First-principles data

- amorphous ternary oxide containing indium and gallium in a mole ratio of 1 to 5, O atom (of a hydroxyl; neighbours Ga at 1.88 Å (which has 4 O), Ga at 1.89 Å (5 O); H at 1.043 Å; 1.04 Å from the defect) at interstitial H (charge +1; as a hydroxyl; nearest metals Ga at 2.3 Å, Ga at 2.6 Å, Ga at 2.8 Å, Ga at 2.8 Å and Ga at 2.8 Å): DFT (r2SCAN) (remark: such values missed their lab check; a learned potential made the glass) ¹⁷O quadrupole coupling constant (C_Q) 4.86 MHz, η (EFG) 0.45
- reaction Ru(Me-amd)2(CO)2* → Ru(Me-amd)(CO)2* + Me-amd* on Al-terminated RuAl(100) precovered with 4.3 C2H5 per nm², 1.61 nm² cell, Me-amd: N,N'-dimethylacetamidinate: rev-vdW-DF2 (remark: this method missed its lab check on clean surfaces' barriers; the barrier may be too high, as the path starts above the reactants' lowest state; only an estimate, as no saddle converged) activation energy (E_a) relative to the adsorbed reactant state 1.80 eV, transition-state energy relative to the gas-phase reactant 0.87 eV
- TiSi2(001) (Strukturbericht C54, clean surface), surface Si atom (bonded to 3 Si and 4 Ti, and to O of the adsorbate; level with the adsorbate-free surface's top heavy atom) beside intact adsorbed SO2, coverage 0.64 × 10¹⁴ cm⁻²: PBEsol ΔSCF on r²SCAN+rVV10 geometries (remark: its lab check passed, but had no case like this; the thin slab distorts; the surface is metastable, as it has a lower form; at best metastable, as a reacted form is lower) Si 2p3/2 binding energy (referenced to the Fermi level, calibrated to one measured line) 99.91 eV, Si 2p3/2 BE shift from the substrate signal 0.75 eV
- amorphous Ga-Zn oxide (Ga:Zn = 1:1), O atom (bonded to 2 Ga and 1 Zn; 2.79 Å from the defect) at an O vacancy (charge 0; the missing O was bonded to 2 Ga and 1 Zn; nearest metals Ga at 1.2 Å, Ga at 1.6 Å, Zn at 2.1 Å, Zn at 2.8 Å and Ga at 3.2 Å): DFT (r2SCAN) (remark: not checked against measurements; a learned potential made the glass; with the core hole its sign may differ) initial-state O 1s core-level binding energy shift relative to the O average in the defect-free film 0.08 eV, O 1s binding energy shift in the initial-state approximation, relative to the same atom without the defect -0.09 eV
- zinc-blende AlAs (F-43m, No. 216), Cr_Al defect, lowest-energy configuration for each charge state: DFT (r2SCAN) (remark: not checked against measurements) relaxation volume in charge state 0 0.7 Å³, lower bound over defect orientations of the formation energy change per unit tensile biaxial strain in the (001) plane, defect charge 0 -38 meV/%, upper bound over defect orientations of the formation energy change per unit tensile biaxial strain in the (001) plane, defect charge 0 14 meV/%, dE_f/dε for uniaxial stress ∥ [110] (ε > 0 in tension, q = 0, min. over orientations) -50 meV/%, highest slope of formation energy vs. tensile strain among defect orientations, uniaxial stress along [110], charge 0 13 meV/%
- wurtzite AlN (P6_3mc, No. 186), B_Al–Ga_Al complex, charge +1, spin 1/2, about C1 symmetry, nucleus: Al with 4 N at 1.86 to 1.88 Å, 1.88 Å from the atom with the most spin, the lower in isotropic coupling's size of 2 such: r²SCAN on HSE06 geometries (remark: the isotropic part lacks core polarization) ²⁷Al Fermi contact coupling A_iso -29.0 MHz, ²⁷Al dipolar hyperfine coupling b (A_∥ = a_iso + 2b) 0.93 MHz
- amorphous mixed oxide of indium, gallium and zinc in the atomic proportions 3:2:1, In atom (bonded to 5 O at 2.08 to 2.25 Å), pristine, quenched model 7: DFT (r2SCAN) (remark: such values missed their lab check, which had only other elements; a learned potential made the glass) ¹¹⁵In quadrupole coupling C_Q (eQV_zz/h) 212 MHz, η (EFG) 0.84
- Ni2Si (nickel silicide) (Pnma, No. 62), bound Cl–vacancy pair, with the vacancy on the Ni site,, vacancy-trapped Cl, energetically preferred among inequivalent Ni sites, 8 Ni nearest neighbours, plus one Si atom transferred from its own site to an Ni site, vacancy creation counted, Cl source HCl with H2 evolved, extracted Ni to the pure element: r²SCAN+rVV10 on rescaled r²SCAN geometries (remark: not checked against measurements) E_sol (no ZPE) 5.74 eV, E_sol incl. r2SCAN ZPE 5.73 eV
- clean TiN(100) slab, N atom (in C6H18N3Zr; bonded to 2 C and Zr) of the adsorbed product of the step Zr(NMe2)4 → Zr(NMe2)3* + NMe2*, coverage 0.86 × 10¹⁴ cm⁻²: r²SCAN on r²SCAN+rVV10 geometries (remark: the program warned about the relaxation's electronic state; the product may have lower forms) N Bader charge (ground state) -1.31 e
- alpha-CaF2, Rh_Ca defect: G0W0@r²SCAN + r²SCAN relaxation energies (remark: less sure for a partly filled d or f shell; an unsure finite-size correction; the carriers may be the host's own; a charge may not be stable; the host's gap may be too narrow; not converged with the cell's size; not checked against measurements) transition level ε(3+/2+) measured from the VBM 1.81 eV
- layered hexagonal (held flat) AlN with Ca on 16.7% of the cation sites and Hf on 16.7% of the cation sites, clamped to the wurtzite phase's (0001) plane at 0% biaxial strain, one quasi-random Al32Ca8Hf8N48 cell: r²SCAN+rVV10 average AIM (Bader) charge of Al 2.50 e, average AIM (Bader) charge of Ca 1.38 e, average AIM (Bader) charge of Hf 2.31 e, average AIM (Bader) charge of N -2.28 e
- elementary step CH3* + * → CH2* + H* on Ir(100): harmonic transition-state theory on rev-vdW-DF2 (remark: this method missed its lab check on barriers) log₁₀ of the forward rate constant k_f (s⁻¹) at 200 °C 12.2, log₁₀ of the forward rate constant k_f (s⁻¹) at 300 °C 12.4, log₁₀ of the forward rate constant k_f (s⁻¹) at 400 °C 12.5, log₁₀(k_−1/s⁻¹), reverse step, per site with θ = 1 for each reacting adsorbate, T = 300 °C 8.3